Calculated properties

[r²SCAN] cubic GaOsNbBe (space group F4̄3m, #216): electron band mass = 0.58 mₑ
[TASK] rhombohedral Zn₄SSe₂Te (space group R3m, #160): electron band mass = 0.19 mₑ
[BLYP] rhombohedral IrNaTe₂ (space group R3m, #160): electron band mass = 0.23 mₑ
[r²SCAN] tetragonal Sr₄SbTe₂Cl (space group I4/mmm, #139) (remark: doubtful): electron band mass = 0.38 mₑ
[r2SCAN+rVV10] hexagonal ScHBrI (space group P6₃mc, #186): electron band mass = 1.35 mₑ
[SOGGA] monoclinic Na₂K₂CsH₅ (space group C2/m, #12): electron band mass = 0.58 mₑ
[r²SCAN] rhombohedral CoKS₂ (space group R3m, #160): electron band mass = 0.56 mₑ
[r²SCAN] monoclinic Bi₃Ba₆IBr₂ (space group C2/m, #12) (remark: doubtful): electron band mass = 0.41 mₑ